RhH<sub>2</sub>Cl + SiH<sub>4</sub> → RhH<sub>3</sub> + SiH<sub>3</sub>Cl (gas-phase ligand exchange) by ωB97M-V//ωB97X-D3(BJ) (remark: not checked against measurements) → heat of reaction ΔH at 298 K -49.7 kJ mol⁻¹, ΔG<sub>r</sub> at 1 bar and 100 °C -49.6 kJ mol⁻¹, ΔG<sub>r</sub> at 1 bar and 200 °C -49.6 kJ mol⁻¹, ΔG<sub>r</sub> at 1 bar and 300 °C -49.6 kJ mol⁻¹, ΔG<sub>r</sub> at 1 bar and 400 °C -49.5 kJ mol⁻¹
gas-phase reaction Mo(MeCp)(CO)(NO) + C6H5OH → MoH(OC6H5)(MeCp)(CO)(NO), second reactant: a molecular model of a phenolic hydroxyl; surface modeled: an oxidised carbon mask, or a resist by PBE0-D3(BJ)//ωB97X-D3(BJ) (remark: not checked against measurements; the path may end in a higher isomer of the product) → heat of reaction ΔH at 298 K -104.4 kJ mol⁻¹